Compound; Case; Theory; Remark; Hf 4f7/2 binding energy (referenced to the vacuum level of the adsorbate-free surface, calibrated to one measured line) [eV]
surface-hydroxylated m-HfO2(-111) (2.3 OH_t and 2.3 OH_br per nm²); "surface Hf atom (bonded to 6 O and H; 1.7 Å below the adsorbate-free surface's top heavy atom) beside intact adsorbed Hf(NEt2)4, coverage 0.57 per nm²"; r2SCAN ΔSCF on r2SCAN+rVV10 geometries; "its lab check passed, but had no case like this; its calibration, in a metal, may not carry over; at best metastable, as a reacted form is lower; less sure, as electrons probably drifted into a level that the hole pulls down; less sure for a transition metal in a compound"; 21.35